We ran r²SCAN on Li₄MnO₃ (space group No. 8) and found that its total magnetic moment per atom is 0.0 μB per atom.
We ran r²SCAN on La7Pt4As6 (space group R-3m) (remark: the magnetic order is undecided) and found that its total magnetic moment per atom is 0.0 μB per atom.